Al5NbTi2 (Pmm2, no. 25), -3% (100) biaxial strain; DFT (PBE); electronic DOS in a window of about ±0.2 eV centered on the Fermi energy: 0.474 states/eV per atom; E(ε) − E(0): 19.34 meV atom⁻¹; average in-plane normal stress (+ tensile, − compressive): -6.449 GPa
AlGa2N3 (P3m1, no. 156), P3m1 chemical order, 33% hetero-pairs; DFT (PBE); relative energy vs. the P3m1 ordering with 17% heteroatomic pairs: 0.832 meV atom⁻¹
dhcp Pd (P63/mmc); revPBE; electronic DOS in a window of about ±0.2 eV centered on the Fermi energy: 2.152 states/eV per atom; average Fermi velocity: 2.367 10⁵ m/s
MoRu2Al (Fm-3m), at 3 GPa; DFT (PBE); electronic DOS in a window of about ±0.2 eV centered on the Fermi energy: 0.864 states/eV per atom; average Fermi velocity: 2.583 10⁵ m/s